Calculated properties

| Crystal | Case | Theory | Remark | Result |
|---|---|---|---|---|
| a free-standing (111) film of 5 cation layers cut from non-polar orthorhombic (Pbcn) HfO2 | indexed on a 4.9 × 5.7 × 5.2 Å cell, with 2 × (O replaced by NH) on each face per 48 Å² cell | r²SCAN+rVV10 | not checked against measurements; it may have no barrier to the lower form; sensitive to the arrangement of H; only metastable | magnitude of the vacuum-level step across the film 0.34 eV; IE shift vs. bare film (from bulk E_v, avg. of both faces) -0.94 eV |
| free-standing (100) slab of polar orthorhombic (Pca21) ZrO₂ with 6 cation layers | polar axis c, with 1 HF taken up on each face per 26 Å² cell | LDA on r²SCAN+rVV10 geometries | not checked against measurements; sensitive to the arrangement of H | magnitude of the vacuum-level step across the film 0.00 eV |